Calculated properties

With DFT-LDA, we obtain for rock-salt NbC ((110)-plane biaxial strain: -1%) an average DOS within approximately ±0.2 eV of the Fermi level of 0.358 states/eV per atom, a Fermi-surface average of vF of 8.111 10⁵ m/s, a free-carrier plasma energy averaged over all directions of 7.566 eV, a ρ0λ averaged over transport directions of 7.085 10⁻¹⁶ Ω m², a strain energy of 4.586 meV per atom and a mean in-plane stress σ∥ (positive = tensile) of -6.697 GPa.